DFT results

Q: What does SCAN give for Ca2ZrMnO6 [Fm-3m] (on the lattice of Sr2ZrMnO6)?
A: The largest spin moment on one atom is 2.675 μB.

Task: estimate the DFT (PBEsol) result for CaReF6 [R-3] (-1% biaxial strain in the (11-20) plane).
Answer: largest spin moment on one atom 1.701 μB, energy relative to the unstrained cell 0.371 meV/atom and mean in-plane stress, positive in tension -0.305 GPa